Computed values

PET-OMat-S (machine-learned potential) predicts that a Zn2Cd3S5(100) slab [Imm2, #44] (7.9-Å-thick slab) has a surface energy σ of 0.3 J m-2.